Calculated properties

When a neutral S vacancy (site 4 of 4) in Mg3Cd3S4Se2 in Cm (36-atom cell) is calculated with TPSS, the calculated largest spacing between adjacent energy levels near the Fermi level is 1.048 eV and the calculated ε(lowest unoccupied) − ε(highest occupied) is 1.048 eV.

When SrBaF4 in P4/mmm is calculated with HSE06@PBE, the calculated largest spacing between adjacent energy levels near the Fermi level is 8.634 eV and the calculated ε(lowest unoccupied) − ε(highest occupied) is 8.634 eV.

We ran PBE0 on ordered Sc<sub>0.4</sub>In<sub>0.2</sub>Al<sub>0.4</sub>N in Cm and found that its calculated largest spacing between adjacent energy levels near the Fermi level is 3.596 eV and its calculated ε(lowest unoccupied) − ε(highest occupied) is 3.596 eV.

We ran DFT (PBEsol) on substitutional N on the O site in zinc monoxide in Imm2 (biaxial ε<sub>∥</sub> = -4.5% on (110), 25% N) and found that its calculated largest spacing between adjacent energy levels near the Fermi level is 0.782 eV and its calculated ε(lowest unoccupied) − ε(highest occupied) is 0.000 eV. Experimentally, undoped ZnO (hexagonal) has a band gap of 3.2 eV (300 K, direct).

We ran hybrid DFT (HSE06) on ordered Sn<sub>0.2</sub>Si<sub>0.8</sub>C in P3m1 and found that its calculated largest spacing between adjacent energy levels near the Fermi level is 1.807 eV and its calculated ε(lowest unoccupied) − ε(highest occupied) is 1.807 eV.

We ran DFT (PBE) on ordered W<sub>0.5</sub>Mo<sub>0.5</sub>SeTe in P-6m2 and found that its calculated largest spacing between adjacent energy levels near the Fermi level is 0.562 eV and its calculated ε(lowest unoccupied) − ε(highest occupied) is 0.562 eV.

We ran DFT (PBEsol) on a neutral Al-on-Sc antisite in ScCu2AlO4 in C2/m (32-atom cell) and found that its calculated largest spacing between adjacent energy levels near the Fermi level is 1.969 eV and its calculated ε(lowest unoccupied) − ε(highest occupied) is 1.969 eV.

We ran GFN1-xTB (tight binding) on WMo3S8 in Pmm2 (remark: doubtful: it relaxed to a cell whose proportions differ from the given one's by over 8%) and found that its calculated largest spacing between adjacent energy levels near the Fermi level is 1.033 eV and its calculated ε(lowest unoccupied) − ε(highest occupied) is 1.033 eV.

When the neutral N vacancy (next to 3 Sn and 1 Zr) in Zr<sub>3</sub>Sn<sub>3</sub>N<sub>8</sub> in R-3m (supercell size: 28 atoms) is calculated with LAK, the calculated largest spacing between adjacent energy levels near the Fermi level is 1.022 eV and the calculated ε(lowest unoccupied) − ε(highest occupied) is 0.000 eV.

When a neutral In-on-Sc antisite defect in ordered Sc<sub>0.5</sub>In<sub>0.5</sub>N in Pmn2<sub>1</sub> (supercell size: 32 atoms) is calculated with HSEsol, the calculated largest spacing between adjacent energy levels near the Fermi level is 2.272 eV and the calculated ε(lowest unoccupied) − ε(highest occupied) is 2.272 eV.

We ran PBEsol+U on substitutional Al on the Mn site in H<sub>4</sub>MnO<sub>2</sub>Cl<sub>2</sub> in C2/m (1 out of 4) (remark: not the ground state) and found that its calculated largest spacing between adjacent energy levels near the Fermi level is 2.553 eV and its calculated ε(lowest unoccupied) − ε(highest occupied) is 0.243 eV.

When a neutral Se-on-S antisite (site 2 of 3) in Cd6S3Se2Te in P3m1 (36-atom cell) is calculated with hybrid DFT (HSE06), the calculated largest spacing between adjacent energy levels near the Fermi level is 0.711 eV and the calculated ε(lowest unoccupied) − ε(highest occupied) is 0.711 eV.